ordered Hf₀.₅Zr₀.₅O₂ [#7], W–Y complex (W_{Hf}–Y_{Zr}), an ordered alloy / r2SCAN / E_bind (positive if bound) for W_{Hf}²⁺ + Y_{Zr}⁻ → (W_{Hf}-Y_{Zr})⁺: 0.48 eV / E_bind (positive if bound) for W_{Hf}⁺ + Y_{Zr}⁻ → (W_{Hf}-Y_{Zr})⁰: 0.36 eV / E_bind (positive if bound) for W_{Hf}⁰ + Y_{Zr}⁻ → (W_{Hf}-Y_{Zr})⁻: 0.11 eV / E_bind (positive if bound) for W_{Hf}⁻ + Y_{Zr}⁻ → (W_{Hf}-Y_{Zr})²⁻: -0.11 eV / E_bind (positive if bound) for W_{Hf}²⁻ + Y_{Zr}⁻ → (W_{Hf}-Y_{Zr})³⁻: -0.12 eV